Simulation summary

Q: What does r²SCAN give for SrMgSn(PO4)2 in P-1?
A: The mean Bader atomic volume of strontium is 17.8 Å³, the mean Bader atomic volume of magnesium is 5.3 Å³, the mean Bader atomic volume of tin is 23.5 Å³, the mean Bader atomic volume of phosphorus is 2.8 Å³ and the mean Bader atomic volume of oxygen is 17.2 Å³.

Q: What does r2SCAN+rVV10 give for Ba5YS6 in C2/m, no. 12?
A: The mean Bader atomic volume of barium is 27.6 Å³, the mean Bader atomic volume of yttrium is 15.8 Å³ and the mean Bader atomic volume of sulfur is 34.4 Å³.

Task: estimate the r²SCAN result for YFe6Sn6 in P6/mmm.
Answer: mean Bader atomic volume of yttrium 15.4 Å³, mean Bader atomic volume of iron 13.7 Å³ and mean Bader atomic volume of tin 21.7 Å³

Task: estimate the r2SCAN+rVV10 result for Ba2SrPd4Bi3 in P-4m2, no. 115.
Answer: mean Bader atomic volume of barium 28.1 Å³, mean Bader atomic volume of strontium 19.1 Å³, mean Bader atomic volume of palladium 25.4 Å³ and mean Bader atomic volume of bismuth 30.7 Å³

Q: What does r²SCAN give for Mo6Fe3NiN2 in P21, no. 4?
A: The mean Bader atomic volume of molybdenum is 13.8 Å³, the mean Bader atomic volume of iron is 12.2 Å³, the mean Bader atomic volume of nickel is 12.8 Å³ and the mean Bader atomic volume of nitrogen is 8.4 Å³.

Task: estimate the r2SCAN+rVV10 result for C12H9BBr6MoN4O2 in P-1, no. 2.
Answer: mean Bader atomic volume of molybdenum 12.7 Å³, mean Bader atomic volume of boron 2.5 Å³, mean Bader atomic volume of carbon 9.5 Å³, mean Bader atomic volume of oxygen 20.5 Å³, mean Bader atomic volume of nitrogen 11.0 Å³ and mean Bader atomic volume of hydrogen 7.4 Å³

Q: What does r2SCAN+U give for CeCr3(BO3)4 in R32, no. 155?
A: The mean Bader atomic volume of cerium is 17.1 Å³, the mean Bader atomic volume of chromium is 7.7 Å³, the mean Bader atomic volume of boron is 1.5 Å³ and the mean Bader atomic volume of oxygen is 12.7 Å³.

Q: What does r²SCAN give for HfPd5Cu2 in I4/mmm, no. 139?
A: The mean Bader atomic volume of hafnium is 12.3 Å³, the mean Bader atomic volume of palladium is 16.3 Å³ and the mean Bader atomic volume of copper is 11.2 Å³.

Task: estimate the r2SCAN+U result for Ca2CuPo4O10Cl2 in P-1, no. 2.
Answer: mean Bader atomic volume of calcium 12.2 Å³, mean Bader atomic volume of copper 10.0 Å³, mean Bader atomic volume of polonium 20.0 Å³, mean Bader atomic volume of chlorine 30.9 Å³ and mean Bader atomic volume of oxygen 15.5 Å³

Q: What does r2SCAN+rVV10 give for Bi2TeI in R-3m, no. 166?
A: The mean Bader atomic volume of bismuth is 33.0 Å³, the mean Bader atomic volume of tellurium is 42.0 Å³ and the mean Bader atomic volume of iodine is 44.6 Å³.

Q: What does r²SCAN give for Sr2Pd4InGe3 in P-4m2, no. 115?
A: The mean Bader atomic volume of strontium is 18.4 Å³, the mean Bader atomic volume of palladium is 22.2 Å³, the mean Bader atomic volume of indium is 20.5 Å³ and the mean Bader atomic volume of germanium is 19.7 Å³.

Q: What does r2SCAN+rVV10 give for Rb2BiNpTe4 in P2/m, no. 10?
A: The mean Bader atomic volume of rubidium is 30.1 Å³, the mean Bader atomic volume of bismuth is 27.0 Å³, the mean Bader atomic volume of neptunium is 24.3 Å³ and the mean Bader atomic volume of tellurium is 49.3 Å³.

Task: estimate the r2SCAN+rVV10 result for Rb2Cu2AuBr6 in C2/m, no. 12.
Answer: mean Bader atomic volume of rubidium 29.6 Å³, mean Bader atomic volume of copper 15.9 Å³, mean Bader atomic volume of gold 24.2 Å³ and mean Bader atomic volume of bromine 35.8 Å³

Q: What does r²SCAN give for Hf6Zn5Ga in Immm, no. 71?
A: The mean Bader atomic volume of hafnium is 16.7 Å³, the mean Bader atomic volume of zinc is 18.3 Å³ and the mean Bader atomic volume of gallium is 20.7 Å³.

Task: estimate the r2SCAN+U result for TlAcMn2O6 in Imm2, no. 44.
Answer: mean Bader atomic volume of thallium 17.0 Å³, mean Bader atomic volume of manganese 7.3 Å³, mean Bader atomic volume of actinium 19.4 Å³ and mean Bader atomic volume of oxygen 11.5 Å³

Task: estimate the r2SCAN+U result for Li2AgCrCl6 in R3, no. 146.
Answer: mean Bader atomic volume of lithium 3.7 Å³, mean Bader atomic volume of silver 19.2 Å³, mean Bader atomic volume of chromium 9.3 Å³ and mean Bader atomic volume of chlorine 27.8 Å³

Task: estimate the r²SCAN result for ordered Rb0.875Na0.125Ge in Pa-3, no. 205.
Answer: mean Bader atomic volume of rubidium 33.0 Å³, mean Bader atomic volume of sodium 10.5 Å³ and mean Bader atomic volume of germanium 41.4 Å³

Q: What does r²SCAN give for TlAsOF4 in P21/c?
A: The mean Bader atomic volume of thallium is 29.5 Å³, the mean Bader atomic volume of arsenic is 5.4 Å³, the mean Bader atomic volume of oxygen is 14.2 Å³ and the mean Bader atomic volume of fluorine is 14.9 Å³.

Q: What does r²SCAN give for La3Ni4 in Cmcm, no. 63?
A: The mean Bader atomic volume of lanthanum is 22.9 Å³ and the mean Bader atomic volume of nickel is 17.9 Å³.

Q: What does r²SCAN give for MgZrAu2Ga2 in P-6m2?
A: The mean Bader atomic volume of magnesium is 6.3 Å³, the mean Bader atomic volume of zirconium is 14.6 Å³, the mean Bader atomic volume of gold is 26.6 Å³ and the mean Bader atomic volume of gallium is 17.4 Å³.

Task: estimate the r2SCAN+U result for Rb3La3PuO8 in R-3m.
Answer: mean Bader atomic volume of rubidium 26.3 Å³, mean Bader atomic volume of lanthanum 20.0 Å³, mean Bader atomic volume of plutonium 16.8 Å³ and mean Bader atomic volume of oxygen 17.6 Å³

Task: estimate the r2SCAN+U result for Na7Fe3O8 in P-1.
Answer: mean Bader atomic volume of sodium 8.9 Å³, mean Bader atomic volume of iron 10.2 Å³ and mean Bader atomic volume of oxygen 18.6 Å³

Q: What does r²SCAN give for ordered Ag2In0.5Ga0.5 in Cmcm, no. 63?
A: The mean Bader atomic volume of silver is 18.2 Å³, the mean Bader atomic volume of indium is 19.1 Å³ and the mean Bader atomic volume of gallium is 16.5 Å³.

Task: estimate the r²SCAN result for Hg5Tl2Te in Cm, no. 8.
Answer: mean Bader atomic volume of mercury 29.6 Å³, mean Bader atomic volume of thallium 29.6 Å³ and mean Bader atomic volume of tellurium 38.0 Å³

Task: estimate the r²SCAN result for ordered CaIn0.5Al0.5 in P4/mmm, no. 123.
Answer: mean Bader atomic volume of calcium 15.3 Å³, mean Bader atomic volume of indium 39.7 Å³ and mean Bader atomic volume of aluminum 37.6 Å³

Q: What does r²SCAN give for Ba4SrAu3 in Cc?
A: The mean Bader atomic volume of barium is 39.7 Å³, the mean Bader atomic volume of strontium is 40.6 Å³ and the mean Bader atomic volume of gold is 52.9 Å³.

Q: What does r2SCAN+rVV10 give for CaPt4Bi12 in Im-3, no. 204?
A: The mean Bader atomic volume of calcium is 17.7 Å³, the mean Bader atomic volume of platinum is 24.4 Å³ and the mean Bader atomic volume of bismuth is 31.0 Å³.

Q: What does r2SCAN+U give for AlCr2VO6 in R3, no. 146?
A: The mean Bader atomic volume of aluminum is 3.2 Å³, the mean Bader atomic volume of chromium is 7.7 Å³, the mean Bader atomic volume of vanadium is 7.8 Å³ and the mean Bader atomic volume of oxygen is 11.5 Å³.

Q: What does r²SCAN give for YSF in C2/m, no. 12?
A: The mean Bader atomic volume of yttrium is 13.7 Å³, the mean Bader atomic volume of sulfur is 30.8 Å³ and the mean Bader atomic volume of fluorine is 13.8 Å³.

Q: What does r²SCAN give for MgInGa3 in P21/c, no. 14?
A: The mean Bader atomic volume of magnesium is 6.9 Å³, the mean Bader atomic volume of indium is 26.4 Å³ and the mean Bader atomic volume of gallium is 23.5 Å³.

Q: What does r²SCAN give for Ca(HF)(AsF6)2 in P21/c, no. 14?
A: The mean Bader atomic volume of calcium is 11.4 Å³, the mean Bader atomic volume of arsenic is 5.0 Å³, the mean Bader atomic volume of hydrogen is 1.5 Å³ and the mean Bader atomic volume of fluorine is 14.8 Å³.

Q: What does r²SCAN give for EuRu4B4 in I41/acd, no. 142?
A: The mean Bader atomic volume of europium is 15.4 Å³, the mean Bader atomic volume of ruthenium is 14.6 Å³ and the mean Bader atomic volume of boron is 8.0 Å³.